Within HSE06 hybrid DFT, a Si-on-P substitution in InAl$_{3}$P$_{4}$ (P-43m) (atomically ordered alloy) is found to have a distance from the Si atom to its nearest neighbour, Al (charge +1) of 2.44 Å, a displacement of the Si atom from the lattice site (charge +1) of 0.29 Å, a distance from the Si atom to its nearest neighbour, Al (charge 0) of 2.43 Å and a displacement of the Si atom from the lattice site (charge 0) of 0.10 Å.